[DFT (r2SCAN)] trigonal Ni-Al compound Ni2Al3 [P-3m1], suspended 0.46 nm diameter [2-1-10]-oriented nanowire, wire stoichiometry Al3Ni2, 5 atoms in the 1D unit cell (remark: not checked against measurements): excess energy over the bulk crystal (0 K) = 1.570 eV/atom, excess energy per nominal surface area (0 K) = 2.16 J/m²
[r2SCAN+rVV10 with HSE06 band edges] zinc-blende CdTe [F-43m], interstitial Na (remark: a lower state may be missing): highest stable charge = 1 e, lowest stable charge = 0.00 e
[RPBE] Ag on the Al site at the (112)[1-10] symmetric tilt grain boundary in θ-CuAl2, 1 solute atom per 0.83 nm² (remark: not checked against measurements; the fracture surfaces are metastable): Rice-Wang change in the work of separation per solute atom (negative if embrittling) (solute at its most stable site on either fracture surface) = -0.27 eV
[HSE06 ΔSCF on r2SCAN+rVV10 geometries] β-Ga2O3 (010) surface without adsorbates, surface Ga atom (bonded to 3 O, and to O of the adsorbate; 0.2 Å below the adsorbate-free surface's top heavy atom) beside intact adsorbed MeOH, surface concentration Γ = 0.73 nm⁻² (remark: its lab check passed, but had no case like this; the surface is metastable, as it has a lower form): core-level Ga 2p3/2 binding-energy shift (relative to the substrate's own line) = -0.18 eV
[TASK on r2SCAN geometries] AlSb (F-43m) at a substitutional C doping level of 2.7×10²⁰ cm⁻³ (Sb-site dopant fraction x = 1.56%), periodic doping, neutral charge state, lattice vectors held at pristine r2SCAN+rVV10 values, SOC off (remark: the same calculation in HSE06 missed its lab check): optical effective mass (undoped host with as many holes in rigid bands) = 0.394 m_e, unscreened plasma energy (undoped host with as many holes in rigid bands) = 0.967 eV
[DFT (PBEsol)] O solute at the CSL-matched Cu(111)‖Mo(110) interface, 1.11 nm² of interface per solute atom, supercell with 10:8 surface cells, rotation angle 5.3°, in-plane strains in Mo of 0.3% and -1.7% (remark: the same calculation in r2SCAN missed its lab check; an idealized interface, with no sites tried inside the Mo; the conductor would break within itself first): Rice-Wang change in the work of separation per solute atom (negative if embrittling) (solute on the Mo fracture surface) = -2.80 eV
[PBEsol ΔSCF on r2SCAN+rVV10 geometries] uncovered, distorted (100) face of TaN in its cubic phase, O atom (in Cl4MoO; bonded to Mo, and to Ta of the surface) of reacted MoOCl4 (split into Cl4Mo (on N and Ta) and O (on Ta)), surface concentration Γ = 0.65 nm⁻² (remark: not checked against measurements; the thin slab distorts; the surface is metastable, as it has a lower form; the slab is probably too thin, so it may be 0.4 eV off; other products may be lower): core-level O 1s binding-energy shift (relative to O bonded to Mo in gaseous MoOCl4, after adding the adsorbate-free surface's work function) = -5.21 eV
[r2SCAN+rVV10] β-Si3N4(0001) with F and NH coverages of 6.0 and 6.0 nm⁻², etch step (*N)SiF3 + HF(g) + H2O(g) → *NH + H2O(g) + SiF4(g) (HF breaking the last Si-N back bond, with H2O as the proton's relay; once the site has reacted with 2 HF), A_cell = 1.50 nm²: change in the cell's outward dipole (after the step, with any gaseous product gone, from the surface before the step) = 0.26 e Å
[CCSD(T)//ωB97X-D3(BJ)] gas-phase dissociative electron attachment e⁻ + Ti(NH2)3(NMe2) → Ti(NH2)2(NMe2)⁻ + NH2 (remark: not checked against measurements; a ground state's spin is unsure): thermochemical threshold energy at 0 K = 3.91 eV
[RPBE] orthorhombic Pd-Be compound Pd3Be [Cmcm] (remark: not checked against measurements): Fermi surface area summed over both spins = 24.7 Å⁻², mean Fermi velocity = 6.36 ×10⁵ m/s, density of states at the Fermi level = 0.344 states/(eV atom)
[HSE06 on r2SCAN geometries] amorphous InGaZnO_x (In/Ga/Zn molar ratio 1/1/4), O atom (bonded to 1 Ga and 3 Zn; 2.78 Å from the defect) at an O vacancy holding one H (charge -1; as H on metal; the missing O was bonded to 2 Ga and 2 Zn; nearest metals Zn at 1.3 Å, Ga at 1.9 Å, Ga at 2.4 Å, Zn at 2.5 Å and Zn at 2.9 Å) (remark: such values missed their lab check; a learned potential made the glass; metals trap two of the electrons, and in HSE06 such forms are almost never as stable as charge +1): quadrupole coupling C_Q of ¹⁷O = 2.06 MHz
[DFT (r2SCAN)] Pmc21 MgZnO2 doped with 2.6×10^21 cm^-3 Ga on Zn sites (12.5% substitution), ordered alloy, neutral dopants in a periodic supercell, undoped r2SCAN lattice parameters, without SOC (remark: not checked against measurements): Fermi level above the conduction band edge (undoped host with as many electrons in rigid bands) = 1.563 eV, density of states at the Fermi level (undoped host with as many electrons in rigid bands) = 3.4e+21 per eV per cm³
[r2SCAN+rVV10] B1-phase GaN with Zn occupying 37.5% and W occupying 12.5% of cation sites, fully relaxed, single Ga24Zn18W6N48 SQS (remark: the same calculation in HSE06 missed its lab check): theoretical band gap (counting any defect levels) = 1.55 eV
[r2SCAN ΔSCF on r2SCAN+rVV10 geometries] Ru(0001) fully covered with fcc-site H, C atom (in a molecule with no bond to the surface; bonded to 3 H and In; one of 3 alike) of intact adsorbed InMe3, surface concentration Γ = 0.99 nm⁻² (remark: not checked against measurements): core-level C 1s binding-energy shift (relative to C bonded to 3 H and In in gaseous InMe3, after adding the adsorbate-free surface's work function) = -1.70 eV, initial-state part of the C 1s shift (relative to C bonded to 3 H and In in gaseous InMe3, after adding the adsorbate-free surface's work function) = 0.05 eV, final-state (screening) part of the C 1s shift (relative to C bonded to 3 H and In in gaseous InMe3, after adding the adsorbate-free surface's work function) = -1.75 eV
[DFT (r2SCAN)] hexagonal Ti [P63/mmc], Ti-site Se at the energy barrier top for 1/3[-12-10] shear on (10-10) (remark: not checked against measurements; this method probably overstates the magnetism): segregation energy (on the site nearest the fault plane, negative if bound) = 0.042 eV, segregation energy (on the lowest site near the fault, negative if bound) = -0.697 eV
[TASK on r2SCAN+rVV10 geometries] Ag(001) top electrode / P4mm PbTiO3(001) / SrO-terminated SrRuO3(001) bottom electrode stack under short-circuit conditions, film of 17 cation planes, TiO2-terminated on both sides, cubic SrRuO3 perovskite and fcc silver adopting the film's in-plane lattice, abrupt single-domain model, polarized away from the top interface (remark: the same calculation in HSE06 missed its lab check; the top electrode is strained by up to 5.0%; sensitive to the k-mesh; carriers spilled into the film in r2SCAN+rVV10, so barriers and fields reflect a pinned band edge, not the interface): electron barrier (interface that the polarization points away from) = 1.05 eV, electron barrier (interface that the polarization points toward) = -0.39 eV, hole barrier (interface that the polarization points away from) = 1.43 eV, hole barrier (interface that the polarization points toward) = 2.87 eV
[DFT (r2SCAN)] amorphous InGaZnO_x (In/Ga/Zn molar ratio 5/1/3), O atom (bonded to 3 In and 1 Ga; to 2 In and 1 Ga without the defect; 2.84 Å from the defect) at interstitial H (charge -1; as H on metal; nearest metals Zn at 1.7 Å, In at 1.9 Å, In at 2.7 Å, In at 3.3 Å and Ga at 3.3 Å) (remark: such values missed their lab check; a learned potential made the glass; usually not the lowest form at this charge): quadrupole coupling C_Q of ¹⁷O = 4.21 MHz, field-gradient asymmetry η = 0.72
[HSE06 on r2SCAN geometries] F-43m phase of BAs with Si-for-B substitution at 6.25% of the B positions (doping level 2.3×10²¹ cm⁻³), periodic neutral impurities, r2SCAN lattice of the undoped host, spin-orbit coupling neglected (remark: not checked against measurements): Fermi level above the conduction band edge (undoped host with as many electrons in jellium) = 0.459 eV
[hybrid DFT (HSE06)] alpha-Al2O3 [R-3c], interstitial tungsten atom (W_i), net spin moment: 1 μB for charge -1, 0 μB for charge -2 (remark: one charge is never the lowest (negative U); such energies were too low in their lab check): vertical emission energy if radiative (electron capture at charge -1) = 0.20 eV, vertical photoionization energy (electron release from charge -2) = 2.35 eV, vertical emission energy if radiative (hole capture at charge -2) = 5.76 eV, vertical photoionization energy (hole release from charge -1) = 7.91 eV
[DD-PBE0 on HSE06 geometries] wurtzite GaN [P63mc], manganese-oxygen pair (Mn_Ga–O_N), charge q = +1, electron spin 2, symmetry ≈ Cs: net spin on all the Ga atoms = 0.09 electrons, net spin on all the Mn atoms = 3.81 electrons, net spin on all the N atoms = 0.02 electrons, net spin on all the O atoms = 0.08 electrons
[DFT (r2SCAN)] ordered Hf0.5Zr0.5O2 [Pc], scandium-tantalum pair (Sc_Hf–Ta_Hf), polar orthorhombic, layer-by-layer Hf/Zr ordering on (001), defect charge 0 (remark: such values missed their lab check): initial-state O 1s binding-energy shift from the perfect crystal (one atom 4.9 Å from the defect's centre) = 0.01 eV
[ωB97X-D3(BJ)] the gas-phase ligand exchange RhCl3 + In(CH3)3 → Rh(CH3)Cl2 + In(CH3)2Cl (remark: a ground state's spin is unsure): reaction entropy at 298 K and 1 bar = 3.7 J/(mol K), zero-point contribution to the reaction enthalpy = 4.4 kJ/mol
[PBEsol on r2SCAN geometries] orthorhombic-phase Hf0.5Zr0.5O2 with TiN(111) top and bottom electrodes, interstitial O (2.6 Å into the electrode from the electrode's outer plane that the polarization points towards; nearest its centre are O at 0.0 Å, Ti at 1.9 Å and Ti at 1.9 Å) in a stack (remark: atoms' shifts narrowly missed their lab check; one small model of the interface; a lower structure may be missing; the stack's own moments are left out): initial-state Ti 2p binding-energy shift caused by the defect (one atom 3.2 Å from the defect's centre) = 0.00 eV, initial-state Ti 2p binding-energy shift caused by the defect (one atom 3.3 Å from the defect's centre) = -0.20 eV, initial-state N 1s binding-energy shift caused by the defect (mean over 2 atoms 3.3 Å from the defect's centre) = 0.06 eV, initial-state Ti 2p binding-energy shift caused by the defect (one atom 3.4 Å from the defect's centre) = -0.11 eV, initial-state N 1s binding-energy shift caused by the defect (mean over 3 atoms 3.4 Å from the defect's centre) = 0.02 eV
[ωB97X-D3(BJ)] the transition state of the gas-phase protolysis Pt(CH3)3Cp + N2H4 → Pt(NH2NH)(CH3)3 + CpH, singlet path: magnitude of the imaginary frequency = 1213 cm-1, total Hirshfeld charge on the first reactant's atoms = -0.09 e
[r2SCAN + T-matrix and Boltzmann transport] ZB AsGa, platinum on the gallium site (Pt_Ga), q = +1, n_def = 1 × 10²⁰ cm⁻³, no scattering by free carriers (remark: this method missed its lab check on dopants that give free carriers; rough, as its electronic state depends on the k-points; rough, as its distortion may be an artifact of one k-point; sensitive to a small gap between the defect's levels): lattice thermal conductivity at 300 K (with only the defect's mass change) = 25.8 W/(m K)
[rev-vdW-DF2] CCHCHCHCO(a) → CHCHCHC(a) + CO(a) on the platinum (111) surface: C-C distance in the transition state (breaking bond) = 2.06 Å, magnitude of the transition state's imaginary frequency (rigid slab) = 454 cm-1, net Bader charge on the adsorbate in the transition state = -0.20 e, zero-point correction to the forward barrier = -0.07 eV
[RPBE on r2SCAN geometries] substitutional Hf on the Ta site in amorphous Ta50Si20N30, site-averaged (remark: not checked against measurements; a learned potential made the glass; sites were chosen for an easy hop of the host's atom): binding energy to a neighbouring Ta vacancy (positive if they attract) = 0.26 eV, barrier to hop into a neighbouring Ta vacancy = 1.37 eV, activation energy of the vacancy hop relative to Ta's own (barrier difference less binding) = -0.61 eV
[r2SCAN molecular dynamics] initially bare Si(100), with buckled dimers (p(2×2)), after adding 13.5 F per nm², one impact of a neutral 25 eV Cl atom, incident along the normal, aimed at a point 0.1 Å from the highest Si atom, on a line that passes 1.30 Å from F 0.8 Å above the top and 1.50 Å from F 0.6 Å above the top, slab at 0 K, depths below the host's highest atom, negative above it (remark: one trajectory, not a mean): kinetic energy of the projectile (at 58 fs) = 0.76 eV, kinetic energy of the projectile (at 99.3 fs) = 0.07 eV, kinetic energy of the projectile (at 140.2 fs) = 0.17 eV, kinetic energy of the projectile (at 182 fs) = 0.31 eV, kinetic energy of the projectile (at 263.6 fs) = 0.16 eV, kinetic energy of the projectile (at 303.8 fs) = 0.16 eV
[r2SCAN on HSE06 geometries] cubic O3Y2, germanium-hydrogen pair (Ge_Y–H_i), charge +1, spin 1/2, on the Y site with 6 O at a mean 2.28 Å, about C1 symmetry, nucleus: O with 1 Ge at 1.81 Å and 3 Y at 2.33 to 2.53 Å, 1.81 Å from the atom with the most spin (remark: this charge is never the stable one): quadrupole coupling eQVzz/h of ¹⁷O = -5.64 MHz, net spin on the atom (in its Voronoi cell) = 0.064 electrons
[PBEsol ΔSCF on r2SCAN+rVV10 geometries] bare InP(110), surface In atom (bonded to 3 P, and to Si of the adsorbate; 0.2 Å below the adsorbate-free surface's top heavy atom) beside the adsorbed product of the step Si2Cl6 → SiCl3* + SiCl3* (SiCl3 = trichlorosilyl), coverage 0.68 per nm² (remark: its lab check passed, but had no case like this; its calibration, in a metal, may not carry over; the product may have lower forms): core-level In 3d5/2 binding energy (from the vacuum level of the adsorbate-free surface, calibrated to one measured line) = 449.20 eV
[r2SCAN+rVV10] tetragonal P42/nmc HfO2 with Al and W substituting 6.25% and 3.12% of the cations, respectively, fully relaxed, single Hf29Al2WO64 SQS (remark: the tetragonal cell is distorted, and is tetragonal only on average): effective coordination number of Al = 4.0, mean bond length of Al = 1.796 Å, effective coordination number of Hf = 6.4, mean bond length of Hf = 2.121 Å, effective coordination number of W = 5.5, mean bond length of W = 1.926 Å
[DD-PBE0 + transition-state theory with r2SCAN prefactors] single hydrogen atom at an oxygen vacancy site in amorphous In-Ga-Sn oxide, cation ratio In:Ga:Sn = 1:1:1, site-averaged (remark: a learned potential made the glass; not checked against measurements; in r2SCAN it would probably ionise first at some sites): log10 of the lowest-barrier hop's rate per second (charge +1, from H on metal to a hydroxyl, at 100 °C) = -2.8, log10 of the lowest-barrier hop's rate per second (charge +1, from H on metal to a hydroxyl, at 250 °C) = 1.6, log10 of the lowest-barrier hop's rate per second (charge +1, from H on metal to a hydroxyl, at 400 °C) = 4.2